Calculated properties

crystal & symmetry & theory & computed E_g [eV] \\
\hline
La₃GdO₆ & P3m1 & PBE0 & 6.23 \\
ordered CuBr₁.₅I₀.₅ & P6̄m2 & GGA-PBE & 0.00 \\